First-principles data

| crystal | case | functional | remark | In 3d core-level binding energy shift relative to the In average in the defect-free film [eV] |
|---|---|---|---|---|
| amorphous In-Ga oxide (In:Ga = 1:2) | In atom (with a share of the trapped electrons; neighbours O at 2.19, 2.21, 2.26, 2.29 and 2.44 Å; nearest metal Ga at 2.58 Å; 2.74 Å from the defect) at interstitial H (charge -1; as a hydroxyl; nearest metals Ga at 2.4 Å, In at 2.7 Å, Ga at 2.8 Å, Ga at 3.1 Å and Ga at 3.2 Å) | LAK ΔSCF on r2SCAN geometries | not checked against measurements; a learned potential made the glass; metals trap two of the electrons, and in HSE06 such forms are almost never as stable as charge +1; includes a lasting rearrangement of the glass; without the cell's charged background, about 0.2 eV higher per unit of positive charge | -0.46 |